Crystal & Symmetry & Case & Functional & Remark & Result & expt. \\
\hline
HF with trifluoroacetic acid, 270 °C, 15000 Pa & - & - & B3LYP-D3(BJ) saddle energies with OrbMol vibrations in Eyring rates & the pressure is the additive's, beside 1,000 Pa of HF & helper's share of the nitride's rate 0.96; log10 of the selectivity for nitride 4.01 & - \\
WSe2 & P-62c & - & optB86b-vdW & - & density 8.80 g/cm³; energy above competing phases 14 meV/atom & WSe2 (hexagonal, P63/mmc): density 9 g/cm³ \\
Hf2IrAl3 & R-3m, rhombohedral & (02-21) slab & r2SCAN & - & surface energy 1.96 J/m2 & - \\
RbMgScF6 & F-43m, cubic & - & r2SCAN & - & magnetic moment 0.00 μB/atom & - \\
PdCu3 & Fm-3m, cubic & (110) slab & PBE & - & surface energy 1.32 J/m2 & - \\
NbC on 2.8 nm HfO2 and 0.6 nm SiO2, oxygen plane with 1 N & - & - & PBEsol rigid separation & - & work of separation 4.88 J/m² & - \\
ScInTe2 & P-3m1, trigonal & - & r2SCAN+rVV10 & - & density 5.61 g/cm³; energy above competing phases 50 meV/atom; cohesive energy 3.93 eV/atom; states at Fermi level 0.13 per eV per atom & - \\
GaSe:Cd ([Cd] = 10^18.5 cm⁻³, growth temperature 575 °C, anion share 0.7) & - & - & r2SCAN & - & log10 of the holes per cm³ 17.85; acceptor level 0.124 eV; log10 of the compensating charge per cm³ 16.52; supersaturation 0.416 eV & - \\